Simulation summary

[PBE] GaAl3PSb3 (Amm2): formation energy per atom = -0.22 eV atom⁻¹